Simulation summary

grain boundary diffusion of Si in bcc W along the Σ3(111)[1-10] symmetric tilt boundary | PBEsol (remark: the same calculation in r2SCAN missed its lab check) | energy of the segregated solute minus that at its most stable site in bulk W -1.40 eV